Ba$_2$NiP (R3m), (11-20) slab, film 4.1 angstroms in thickness
functional: mBEEF
N(E) within ~0.2 eV of E$_F$: 0.534 states/eV per atom

AuSn$_3$Te$_4$ (R3m), neutral tellurium-on-tin antisite (site 1 of 3), supercell size: 32 atoms, reference: pure elements
functional: PET-MAD-S 1.6 (machine-learned potential)
formation enthalpy: 1.10 eV

La2Ni4AgGe3 (C222), Ga substituting for Ge (4-fold site), 1 in 9
functional: r²SCAN
substitution energy: 0.32 eV

Ge$_3$TiVZr$_3$ (P-31m), antimony substituting for germanium, substituted fraction x = 1/12
functional: GGA-PBEsol
substitution energy: 0.64 eV

AsGa$_5$In$_2$P$_6$ (P1), lead substituting for indium (next to 2 As and 2 P), substituted fraction x = 1/4
functional: mBEEF
remark: doubtful: it includes the strain energy of another functional's geometry
substitution energy: 1.73 eV

Co$_3$FePd$_2$ (P3m1), (11-20) slab, film 7.8 angstroms in thickness
functional: DFT-LDA
N(E) within ~0.2 eV of E$_F$: 1.031 states/eV per atom
near-E$_F$ spin polarization: -70.34 %
largest on-site spin moment: 3.067 Bohr magnetons

BCLa$_6$Mg$_4$ (C2/m)
functional: PBEsol+D3(BJ)
remark: doubtful: it includes the strain energy of another functional's geometry
heat of formation: 0.02 eV atom⁻¹

Mn6B2Si (Immm), neutral Si vacancy (10-fold site), 36-atom cell
functional: r2SCAN+rVV10
N(E) within ~0.4 eV of E$_F$: 0.706 states/eV per atom
near-E$_F$ spin polarization: 21.45 %
cell spin magnetic moment: 41.84 Bohr magnetons
largest on-site spin moment: 2.335 Bohr magnetons

α′-CoFe, aluminum substituting for cobalt, substituted fraction x = 1/16
functional: r²SCAN
N(E) within ~0.4 eV of E$_F$: 0.511 states/eV per atom
near-E$_F$ spin polarization: -48.73 %
cell spin magnetic moment: 73.32 Bohr magnetons
largest on-site spin moment: 2.972 Bohr magnetons

plutonium disilicide (P6/mmm), neutral silicon vacancy, 36-atom host supercell
functional: HSE
remark: not the ground state; doubtful
cell spin magnetic moment: 60.6 Bohr magnetons

Na6OTe2 (P-3m1), neutral Cu interstitial, 27-atom cell
functional: r2SCAN+D3(BJ)
cell spin magnetic moment: 0.926 Bohr magnetons
largest on-site spin moment: 0.023 Bohr magnetons

Mn4LiCo7Si4 (Fd-3m), far pair
functional: HSEsol
N(E) within ~0.4 eV of E$_F$: 0.241 states/eV per atom
near-E$_F$ spin polarization: 22.92 %
cell spin magnetic moment: 41.83 Bohr magnetons
largest on-site spin moment: 3.601 Bohr magnetons

alpha-quartz germanium oxide, zinc substituting for germanium, substituted fraction x = 1/9
functional: r²SCAN
cell spin magnetic moment: 2 Bohr magnetons
largest on-site spin moment: 0.468 Bohr magnetons

CGeSiSn (I2$_1$2$_1$2$_1$), nitrogen substituting for carbon, substituted fraction x = 1/8
functional: HSE
calculated maximum gap around the Fermi energy: 0.459 eV
calculated gap between the highest occupied and lowest unoccupied levels: 0.000 eV

GaInS$_2$ (P2$_1$/m), (010) slab, film 7.3 angstroms in thickness
functional: HISS
calculated E$_g$ (direct): 2.775 eV

Al$_3$Ni$_5$ (Pbam), (100) slab, film 4.9 angstroms in thickness
functional: r2SCAN+rVV10
calculated E$_g$: 0.00 eV

rhenium ditelluride (Pa-3)
functional: r²SCAN
lattice parameter along the a axis: 6.527 Å
mass per unit volume: 10.54 g/cm^3
avg. NN distance r$_{NN}$: 2.691 Å
minimum atomic pair distance r$_{min}$: 2.691 Å
experiment: ReTe2 (orthorhombic, Pbca): density = 9.712 g/cm³ (X-ray density)

CuIrS$_2$ (C2/m), (100) slab, film 11.7 angstroms in thickness
functional: BLYP
CBM depth below vacuum: 3.18 eV

Ga$_2$Ge$_2$O$_7$ (C2/c)
functional: SevenNet-l3i5 (machine-learned potential)
heat of formation: -1.72 eV atom⁻¹

AgCaGe$_2$ (P2$_1$/m), (010) slab, film 4.2 angstroms in thickness
functional: r²SCAN
N(E) within ~0.2 eV of E$_F$: 0.694 states/eV per atom

InSn$_2$Y$_2$ (P4/mbm), (100) slab, film 7.7 angstroms in thickness
functional: HISS
remark: doubtful: it includes the strain energy of another functional's geometry
specific surface energy: 0.77 J m⁻²

AgAl$_2$Co (Fm-3m)
functional: r²SCAN
heat of formation: -0.12 eV atom⁻¹

Cl$_2$Cs$_2$F$_4$Pt (I4/mmm), (100) slab, film 7.0 angstroms in thickness
functional: GGA-PBEsol
valence band maximum below the vacuum level: 6.65 eV

NiAs-type titanium(II) sulfide, lithium substituting for titanium, substituted fraction x = 1/18
functional: r²SCAN
substitution energy: 0.22 eV